Computed values

compound & symmetry & system & method & remark & result \\
\hline
MnCu$_{2}$Al Heusler alloy & No. 225 & Al-site Si, dopant: Si, 12.5% & r²SCAN & - & DOS within ~0.4 eV of E$_{F}$ 0.307 states/eV per atom; near-E$_{F}$ spin polarization -10.57 %; net magnetic moment of the simulation cell (spin only) 30.22 Bohr magnetons; maximum atom-resolved spin moment 3.854 Bohr magnetons \\
C15 TaCo2 & Fd-3m & W substituting for Co, 1 in 16 & PBEsol & - & DOS within ~0.4 eV of E$_{F}$ 1.347 states/eV per atom; near-E$_{F}$ spin polarization -2.22 %; net magnetic moment of the simulation cell (spin only) 1.153 Bohr magnetons; maximum atom-resolved spin moment 0.130 Bohr magnetons \\
BePbSb2 & I-42d & - & r²SCAN+D3(BJ) & - & DOS within ~0.4 eV of E$_{F}$ 0.139 states/eV per atom \\
ZrPd$_{14}$Au & No. 123 & - & r²SCAN & - & DOS within ~0.4 eV of E$_{F}$ 1.147 states/eV per atom \\
TaIrCo & P63/mmc & Nb substituting for Ta, 25% Nb & r²SCAN & - & DOS within ~0.4 eV of E$_{F}$ 0.659 states/eV per atom \\
RuNi$_{2}$Cu & No. 187 & neutral Ni monovacancy, periodic cell with 36 atoms & PBEsol & - & DOS within ~0.4 eV of E$_{F}$ 1.206 states/eV per atom \\
Pt$_{5}$Ag$_{3}$ & No. 8 & Pt-site Al (site 1 of 3), site fraction 1/20 & HSE06 & - & DOS within ~0.4 eV of E$_{F}$ 0.495 states/eV per atom \\
HfV & No. 221 & - & MN15-L & - & DOS within ~0.4 eV of E$_{F}$ 0.534 states/eV per atom; near-E$_{F}$ spin polarization -76.24 %; maximum atom-resolved spin moment 2.223 Bohr magnetons \\
Ti$_{3}$NiS$_{6}$ & No. 163 & - & LDA & - & DOS within ~0.4 eV of E$_{F}$ 0.465 states/eV per atom \\
Ti$_{2}$SiMoC$_{4}$ & No. 156 & neutral Ti monovacancy (site 2 of 4), periodic cell with 48 atoms & PBEsol & doubtful: the average over energy may be far from the value at the Fermi level itself, and can even change the other way & DOS within ~0.4 eV of E$_{F}$ 0.403 states/eV per atom \\
MgScPdNi & No. 216 & neutral Ni monovacancy, periodic cell with 32 atoms & r²SCAN & - & DOS within ~0.4 eV of E$_{F}$ 0.599 states/eV per atom \\
ordered Hf$_{0.5}$Zr$_{3.5}$PtCu & No. 8 & - & r²SCAN & - & DOS within ~0.4 eV of E$_{F}$ 0.705 states/eV per atom \\
SrHf$_{2}$N$_{3}$ & No. 71 & neutral N monovacancy (4-fold site), periodic cell with 30 atoms & HSE06 & - & DOS within ~0.4 eV of E$_{F}$ 0.232 states/eV per atom \\
Ta$_{2}$Se & No. 129 & Ta-site Mg (13-fold site), site fraction 1/16 & r²SCAN+D3(BJ) & - & DOS within ~0.4 eV of E$_{F}$ 0.399 states/eV per atom \\
Hf$_{5}$Ta$_{2}$C$_{7}$ & No. 2 & neutral B interstitial, periodic cell with 28 atoms & r²SCAN+D3(BJ)-ATM & - & DOS within ~0.4 eV of E$_{F}$ 0.216 states/eV per atom \\
Sn$_{6}$GaBi & No. 123 & - & PBEsol+D3 & - & DOS within ~0.4 eV of E$_{F}$ 0.563 states/eV per atom \\
Ti8N4O & P-4m2 & Cl substituting for N (site 2 of 3), 1 in 8 & HSE06 & - & DOS within ~0.4 eV of E$_{F}$ 0.439 states/eV per atom \\
CaLaCo4 & F-43m & - & r²SCAN & - & DOS within ~0.4 eV of E$_{F}$ 0.994 states/eV per atom; near-E$_{F}$ spin polarization -69.03 %; maximum atom-resolved spin moment 1.573 Bohr magnetons \\
MnGe2 & I4/mcm & - & LDA & - & DOS within ~0.4 eV of E$_{F}$ 0.763 states/eV per atom; near-E$_{F}$ spin polarization 15.60 %; maximum atom-resolved spin moment 1.214 Bohr magnetons \\
Bi2In2STe5 & P2/m & - & r²SCAN+D3(BJ) & - & DOS within ~0.4 eV of E$_{F}$ 0.347 states/eV per atom \\
InGa3N2As2 & Pm & neutral As-on-N antisite (next to 3 Ga and 1 In), 32-atom cell & BEEF-vdW & - & DOS within ~0.4 eV of E$_{F}$ 0.082 states/eV per atom \\
MoCo2 & P63/mmc & - & MS1 & - & DOS within ~0.4 eV of E$_{F}$ 1.346 states/eV per atom \\
Cu$_{3}$AsS$_{4}$ & No. 215 & S-site Ge, site fraction 1/16 & LDA & doubtful: the average over energy may be far from the value at the Fermi level itself, and can even change the other way & DOS within ~0.4 eV of E$_{F}$ 0.373 states/eV per atom \\
Mg$_{3}$Rh$_{3}$In & No. 166 & Rh-site Co, dopant: Co, 16.7% & HSE06 & - & DOS within ~0.4 eV of E$_{F}$ 0.261 states/eV per atom \\